Computed values

sapphire (Al2O3), defect pair of a substitutional Y impurity at the Al site and an O-site vacancy (Y_Al–V_O), charge 0, atom: Al with 5 O at 1.84 to 2.01 Å, 1.9 Å from the defect by r2SCAN (remark: the vacancy's electrons may be shared out unevenly) → net Bader charge on Al in the ground state 1.42 e, Bader charge difference Δq of Al (defective minus pristine crystal) -1.09 e
bare TiN(100) surface, Al atom (bonded to C and 2 Cl, and to N of the surface) of intact adsorbed AlMeCl2, 0.86 nm⁻² coverage by r2SCAN on r2SCAN+rVV10 geometries → Al Bader charge (ground state) 2.34 e, q_Bader(Al) with the core hole (hole charge included) 2.40 e, ΔN_Bader of the adsorbate (core-hole state minus ground state, overestimates charge transfer) 0.55
bare wurtzite ZnO(10-10), Al atom (in C2H6Al; bonded to 2 C, and to 2 O of the surface) of the adsorbed product of the step AlMe3 → AlMe2* + Me*, coverage 0.75 per nm² by r2SCAN on r2SCAN+rVV10 geometries (remark: the product may have lower forms) → Al Bader charge (ground state) 2.37 e, q_Bader(Al) with the core hole (hole charge included) 2.56 e, ΔN_Bader of the adsorbate (core-hole state minus ground state, overestimates charge transfer) 0.31
AlN(10-10), with one F on each top Al and one H on each top N, surface Al atom (bonded to 3 N, and to Cl of the adsorbate; 1.5 Å below the adsorbate-free surface's top heavy atom) beside reacted BCl3 (split into BCl2F (with F from the slab, with no bond to the surface) and Cl (on Al)), 1.08 nm⁻² coverage by r2SCAN on r2SCAN+rVV10 geometries (remark: other products may be lower) → Al Bader charge (ground state) 2.40 e, q_Bader(Al) with the core hole (hole charge included) 2.67 e
adsorbate-free Al(111), Al atom (bonded to O and 2 C) of intact adsorbed AlMe2(OiPr), 0.91 nm⁻² coverage by r2SCAN on r2SCAN+rVV10 geometries → Al Bader charge (ground state) 2.08 e, q_Bader(Al) with the core hole (hole charge included) 1.47 e, ΔN_Bader of the adsorbate (core-hole state minus ground state, overestimates charge transfer) 1.23
cubic Y2O3 (Ia-3, cubic), defect pair of a substitutional Al impurity at the Y site and a substitutional Hf impurity at the Y site (Al_Y–Hf_Y), charge +1, on the Y site with 6 O at 2.25 to 2.33 Å and the Y site with 6 O at 2.28 Å, atom: Al with 4 O at 1.81 to 1.91 Å, part of the defect by r2SCAN → net Bader charge on Al in the ground state 2.47 e
amorphous HfO2 between TaN(001) electrodes with 4.8 more O per nm², added Al atom (bonded to 1 O at 1.78 Å and 4 N at 1.93 to 2.23 Å; in the electrode's outer plane) at Al on Ta's site (in the electrode's outer plane) in a stack by r2SCAN (remark: one small model of the interface; the stack has a lower, rebuilt form) → Al Bader charge (ground state) 2.53 e
B3 AlAs, defect pair of a substitutional Te impurity at the As site and an As-site vacancy (Te_As–V_As), in the q = 0 charge state by r2SCAN (remark: leaves out electrons in basins with no nucleus) → q_Bader(Al) for one atom 1.8 Å from the defect center 1.03 e, average partial charge from Bader analysis of 2 aluminum atoms 2.8 Å away from the defect center 1.32 e, average partial charge from Bader analysis of 2 aluminum atoms 3.4 Å away from the defect center 1.97 e, average partial charge from Bader analysis of 2 arsenic atoms 3.5 Å away from the defect center -1.99 e, average partial charge from Bader analysis of 2 arsenic atoms 3.6 Å away from the defect center -1.99 e, q_Bader(Al) for one atom 3.8 Å from the defect center 1.62 e